{"compound": "La4Al5Br2", "space_group": "Cmmm", "system": "r2SCAN structure, axes c < a < b", "method": "LAK", "a-axis ρ₀λ figure of merit in the constant-mean-free-path approximation [×10⁻¹⁶ Ω m²]": 73.2, "b-axis ρ₀λ figure of merit in the constant-mean-free-path approximation [×10⁻¹⁶ Ω m²]": 63.4, "resistivity–mean free path product for transport along c, constant-λ approximation [×10⁻¹⁶ Ω m²]": 35.6, "ρλ product (constant mean free path, from the direction-averaged conductivity) [×10⁻¹⁶ Ω m²]": 52.1}
{"compound": "Ca2AgSi3", "space_group": "Fmmm", "system": "r2SCAN structure, axes a < b < c", "method": "HSE06", "a-axis ρ₀λ figure of merit in the constant-mean-free-path approximation [×10⁻¹⁶ Ω m²]": 46.2, "b-axis ρ₀λ figure of merit in the constant-mean-free-path approximation [×10⁻¹⁶ Ω m²]": 98.7, "resistivity–mean free path product for transport along c, constant-λ approximation [×10⁻¹⁶ Ω m²]": 76.0, "ρλ product (constant mean free path, from the direction-averaged conductivity) [×10⁻¹⁶ Ω m²]": 66.7}
{"compound": "orthorhombic BaAu", "space_group": "No. 62", "system": "r2SCAN structure, axes b < c < a", "method": "PBEsol", "a-axis ρ₀λ figure of merit in the constant-mean-free-path approximation [×10⁻¹⁶ Ω m²]": 29.6, "b-axis ρ₀λ figure of merit in the constant-mean-free-path approximation [×10⁻¹⁶ Ω m²]": 20.5, "resistivity–mean free path product for transport along c, constant-λ approximation [×10⁻¹⁶ Ω m²]": 28.9, "ρλ product (constant mean free path, from the direction-averaged conductivity) [×10⁻¹⁶ Ω m²]": 25.6}
{"compound": "orthorhombic LaNiC2", "space_group": "No. 38", "system": "r2SCAN structure, axes a < b < c", "method": "HSE06", "a-axis ρ₀λ figure of merit in the constant-mean-free-path approximation [×10⁻¹⁶ Ω m²]": 11.3, "b-axis ρ₀λ figure of merit in the constant-mean-free-path approximation [×10⁻¹⁶ Ω m²]": 20.5, "resistivity–mean free path product for transport along c, constant-λ approximation [×10⁻¹⁶ Ω m²]": 37.3, "ρλ product (constant mean free path, from the direction-averaged conductivity) [×10⁻¹⁶ Ω m²]": 18.3}
{"compound": "NiAs-type PtSb", "system": "r2SCAN structure", "method": "LAK", "a-axis ρ₀λ figure of merit in the constant-mean-free-path approximation [×10⁻¹⁶ Ω m²]": 11.6, "resistivity–mean free path product for transport along c, constant-λ approximation [×10⁻¹⁶ Ω m²]": 11.1, "ρλ product (constant mean free path, from the direction-averaged conductivity) [×10⁻¹⁶ Ω m²]": 11.4}
{"compound": "orthorhombic LaNiSn2", "space_group": "No. 63", "system": "r2SCAN structure, axes a < c < b", "method": "r²SCAN", "a-axis ρ₀λ figure of merit in the constant-mean-free-path approximation [×10⁻¹⁶ Ω m²]": 16.6, "b-axis ρ₀λ figure of merit in the constant-mean-free-path approximation [×10⁻¹⁶ Ω m²]": 24.2, "resistivity–mean free path product for transport along c, constant-λ approximation [×10⁻¹⁶ Ω m²]": 15.5, "ρλ product (constant mean free path, from the direction-averaged conductivity) [×10⁻¹⁶ Ω m²]": 18.1}
{"compound": "orthorhombic Y3Ge5", "system": "r2SCAN structure, axes a < c < b", "method": "HSE06", "a-axis ρ₀λ figure of merit in the constant-mean-free-path approximation [×10⁻¹⁶ Ω m²]": 33.7, "b-axis ρ₀λ figure of merit in the constant-mean-free-path approximation [×10⁻¹⁶ Ω m²]": 19.5, "resistivity–mean free path product for transport along c, constant-λ approximation [×10⁻¹⁶ Ω m²]": 58.2, "ρλ product (constant mean free path, from the direction-averaged conductivity) [×10⁻¹⁶ Ω m²]": 30.5}
{"compound": "LuRhSn", "space_group": "P-62m", "system": "r2SCAN structure", "method": "r²SCAN", "a-axis ρ₀λ figure of merit in the constant-mean-free-path approximation [×10⁻¹⁶ Ω m²]": 21.9, "resistivity–mean free path product for transport along c, constant-λ approximation [×10⁻¹⁶ Ω m²]": 13.2, "ρλ product (constant mean free path, from the direction-averaged conductivity) [×10⁻¹⁶ Ω m²]": 18.0}
{"compound": "NaTl-type LiCd", "space_group": "Fd-3m", "system": "r2SCAN structure", "method": "r²SCAN", "ρλ at constant λ [×10⁻¹⁶ Ω m²]": 10.1}
{"compound": "CrB-type CaSi", "method": "HSE06", "remark": "not checked against measurements", "a-axis ρ₀λ figure of merit in the constant-mean-free-path approximation [×10⁻¹⁶ Ω m²]": 32.1, "b-axis ρ₀λ figure of merit in the constant-mean-free-path approximation [×10⁻¹⁶ Ω m²]": 55.5, "resistivity–mean free path product for transport along c, constant-λ approximation [×10⁻¹⁶ Ω m²]": 23.8, "direction-averaged ρ₀λ product (constant mean free path approximation) [×10⁻¹⁶ Ω m²]": 32.9}
{"compound": "hexagonal LaCu2", "space_group": "No. 191", "system": "r2SCAN structure", "method": "r²SCAN", "a-axis ρ₀λ figure of merit in the constant-mean-free-path approximation [×10⁻¹⁶ Ω m²]": 9.96, "resistivity–mean free path product for transport along c, constant-λ approximation [×10⁻¹⁶ Ω m²]": 15.6, "ρλ product (constant mean free path, from the direction-averaged conductivity) [×10⁻¹⁶ Ω m²]": 11.3}
{"compound": "B2 PdAl", "method": "PBEsol", "remark": "not checked against measurements", "ρλ at constant λ [×10⁻¹⁶ Ω m²]": 8.02}
{"compound": "tetragonal LaCu2Sn2", "space_group": "No. 129", "system": "r2SCAN structure", "method": "LAK", "a-axis ρ₀λ figure of merit in the constant-mean-free-path approximation [×10⁻¹⁶ Ω m²]": 15.0, "resistivity–mean free path product for transport along c, constant-λ approximation [×10⁻¹⁶ Ω m²]": 25.3, "ρλ product (constant mean free path, from the direction-averaged conductivity) [×10⁻¹⁶ Ω m²]": 17.4}
{"compound": "hexagonal SrNi3Ge2", "space_group": "No. 194", "method": "LAK", "remark": "not checked against measurements", "a-axis ρ₀λ figure of merit in the constant-mean-free-path approximation [×10⁻¹⁶ Ω m²]": 9.11, "resistivity–mean free path product for transport along c, constant-λ approximation [×10⁻¹⁶ Ω m²]": 130, "direction-averaged ρ₀λ product (constant mean free path approximation) [×10⁻¹⁶ Ω m²]": 13.2}
{"compound": "orthorhombic SrPdGa3", "space_group": "No. 63", "system": "r2SCAN structure, axes c < a < b", "method": "PBEsol", "a-axis ρ₀λ figure of merit in the constant-mean-free-path approximation [×10⁻¹⁶ Ω m²]": 19.0, "b-axis ρ₀λ figure of merit in the constant-mean-free-path approximation [×10⁻¹⁶ Ω m²]": 25.6, "resistivity–mean free path product for transport along c, constant-λ approximation [×10⁻¹⁶ Ω m²]": 18.0, "ρλ product (constant mean free path, from the direction-averaged conductivity) [×10⁻¹⁶ Ω m²]": 20.4}
{"compound": "rhombohedral SrSn3", "space_group": "No. 166", "system": "r2SCAN structure", "method": "r2SCAN + spin-orbit coupling", "a-axis ρ₀λ figure of merit in the constant-mean-free-path approximation [×10⁻¹⁶ Ω m²]": 30.0, "resistivity–mean free path product for transport along c, constant-λ approximation [×10⁻¹⁶ Ω m²]": 27.9, "ρλ product (constant mean free path, from the direction-averaged conductivity) [×10⁻¹⁶ Ω m²]": 29.3}
{"compound": "Cu3Au-type ZrIr3", "system": "r2SCAN structure", "method": "r2SCAN + spin-orbit coupling", "ρλ at constant λ [×10⁻¹⁶ Ω m²]": 8.84}
{"compound": "TaNi2Te3", "space_group": "P21/m", "system": "r2SCAN structure, axes b < a < c", "method": "r2SCAN + spin-orbit coupling", "remark": "without dispersion, so weakly bound layers or chains may lie too far apart", "ρλ product (constant mean free path, from the direction-averaged conductivity) [×10⁻¹⁶ Ω m²]": 47.4}
{"compound": "hexagonal Zr5Sb4", "space_group": "No. 193", "system": "r2SCAN structure", "method": "PBEsol", "a-axis ρ₀λ figure of merit in the constant-mean-free-path approximation [×10⁻¹⁶ Ω m²]": 27.0, "resistivity–mean free path product for transport along c, constant-λ approximation [×10⁻¹⁶ Ω m²]": 12.8, "ρλ product (constant mean free path, from the direction-averaged conductivity) [×10⁻¹⁶ Ω m²]": 19.7}
{"compound": "CsAgCl3", "space_group": "I4/mmm", "system": "r2SCAN structure", "method": "HSE06", "remark": "without dispersion, so weakly bound layers or chains may lie too far apart", "a-axis ρ₀λ figure of merit in the constant-mean-free-path approximation [×10⁻¹⁶ Ω m²]": 57.9, "resistivity–mean free path product for transport along c, constant-λ approximation [×10⁻¹⁶ Ω m²]": 157, "ρλ product (constant mean free path, from the direction-averaged conductivity) [×10⁻¹⁶ Ω m²]": 73.3}
{"compound": "damiaoite (PtIn2)", "system": "r2SCAN structure", "method": "r2SCAN + spin-orbit coupling", "ρλ at constant λ [×10⁻¹⁶ Ω m²]": 9.79}
{"compound": "orthorhombic Sc3P", "space_group": "No. 62", "system": "r2SCAN structure, axes c < a < b", "method": "HSE06", "a-axis ρ₀λ figure of merit in the constant-mean-free-path approximation [×10⁻¹⁶ Ω m²]": 116, "b-axis ρ₀λ figure of merit in the constant-mean-free-path approximation [×10⁻¹⁶ Ω m²]": 47.0, "resistivity–mean free path product for transport along c, constant-λ approximation [×10⁻¹⁶ Ω m²]": 111, "ρλ product (constant mean free path, from the direction-averaged conductivity) [×10⁻¹⁶ Ω m²]": 77.0}
{"compound": "Y2CuGe6", "space_group": "Amm2", "system": "r2SCAN structure, axes b < a < c", "method": "r²SCAN", "a-axis ρ₀λ figure of merit in the constant-mean-free-path approximation [×10⁻¹⁶ Ω m²]": 21.9, "b-axis ρ₀λ figure of merit in the constant-mean-free-path approximation [×10⁻¹⁶ Ω m²]": 20.4, "resistivity–mean free path product for transport along c, constant-λ approximation [×10⁻¹⁶ Ω m²]": 37.0, "ρλ product (constant mean free path, from the direction-averaged conductivity) [×10⁻¹⁶ Ω m²]": 24.7}
{"compound": "ThCr2Si2-type YIr2Si2", "system": "r2SCAN structure", "method": "r2SCAN + spin-orbit coupling", "a-axis ρ₀λ figure of merit in the constant-mean-free-path approximation [×10⁻¹⁶ Ω m²]": 21.6, "resistivity–mean free path product for transport along c, constant-λ approximation [×10⁻¹⁶ Ω m²]": 12.2, "ρλ product (constant mean free path, from the direction-averaged conductivity) [×10⁻¹⁶ Ω m²]": 17.2}
{"compound": "orthorhombic NbNiP2", "space_group": "No. 62", "system": "r2SCAN structure, axes b < a < c", "method": "LAK", "a-axis ρ₀λ figure of merit in the constant-mean-free-path approximation [×10⁻¹⁶ Ω m²]": 22.0, "b-axis ρ₀λ figure of merit in the constant-mean-free-path approximation [×10⁻¹⁶ Ω m²]": 26.7, "resistivity–mean free path product for transport along c, constant-λ approximation [×10⁻¹⁶ Ω m²]": 30.8, "ρλ product (constant mean free path, from the direction-averaged conductivity) [×10⁻¹⁶ Ω m²]": 26.0}
{"compound": "shandite-type Ni3Sn2S2", "space_group": "R-3m", "system": "r2SCAN structure", "method": "r2SCAN + spin-orbit coupling", "a-axis ρ₀λ figure of merit in the constant-mean-free-path approximation [×10⁻¹⁶ Ω m²]": 16.6, "resistivity–mean free path product for transport along c, constant-λ approximation [×10⁻¹⁶ Ω m²]": 32.5, "ρλ product (constant mean free path, from the direction-averaged conductivity) [×10⁻¹⁶ Ω m²]": 19.8}
{"compound": "monoclinic Ca2Pt2In", "space_group": "No. 15", "system": "r2SCAN structure, axes b < c < a", "method": "PBEsol", "ρλ product (constant mean free path, from the direction-averaged conductivity) [×10⁻¹⁶ Ω m²]": 30.6}
{"compound": "Pt5ZnAs", "space_group": "P4/mmm", "system": "r2SCAN structure", "method": "LAK", "a-axis ρ₀λ figure of merit in the constant-mean-free-path approximation [×10⁻¹⁶ Ω m²]": 14.7, "resistivity–mean free path product for transport along c, constant-λ approximation [×10⁻¹⁶ Ω m²]": 15.3, "ρλ product (constant mean free path, from the direction-averaged conductivity) [×10⁻¹⁶ Ω m²]": 14.9}
{"compound": "hexagonal BaAg5", "space_group": "No. 191", "system": "r2SCAN structure", "method": "r2SCAN + spin-orbit coupling", "a-axis ρ₀λ figure of merit in the constant-mean-free-path approximation [×10⁻¹⁶ Ω m²]": 21.7, "resistivity–mean free path product for transport along c, constant-λ approximation [×10⁻¹⁶ Ω m²]": 9.08, "ρλ product (constant mean free path, from the direction-averaged conductivity) [×10⁻¹⁶ Ω m²]": 14.8}
{"compound": "Y5Ge4", "space_group": "Cmce", "system": "r2SCAN structure, axes b < c < a", "method": "HSE06", "a-axis ρ₀λ figure of merit in the constant-mean-free-path approximation [×10⁻¹⁶ Ω m²]": 372, "b-axis ρ₀λ figure of merit in the constant-mean-free-path approximation [×10⁻¹⁶ Ω m²]": 25.2, "resistivity–mean free path product for transport along c, constant-λ approximation [×10⁻¹⁶ Ω m²]": 24.0, "ρλ product (constant mean free path, from the direction-averaged conductivity) [×10⁻¹⁶ Ω m²]": 35.7}
{"compound": "D019 MoRh3", "space_group": "No. 194", "system": "r2SCAN structure", "method": "HSE06", "a-axis ρ₀λ figure of merit in the constant-mean-free-path approximation [×10⁻¹⁶ Ω m²]": 10.6, "resistivity–mean free path product for transport along c, constant-λ approximation [×10⁻¹⁶ Ω m²]": 7.76, "ρλ product (constant mean free path, from the direction-averaged conductivity) [×10⁻¹⁶ Ω m²]": 9.45}
{"compound": "tetragonal Sr5Sn3", "space_group": "No. 140", "system": "r2SCAN structure", "method": "PBEsol", "remark": "the structure isn't fully relaxed", "a-axis ρ₀λ figure of merit in the constant-mean-free-path approximation [×10⁻¹⁶ Ω m²]": 126, "resistivity–mean free path product for transport along c, constant-λ approximation [×10⁻¹⁶ Ω m²]": 229, "ρλ product (constant mean free path, from the direction-averaged conductivity) [×10⁻¹⁶ Ω m²]": 149}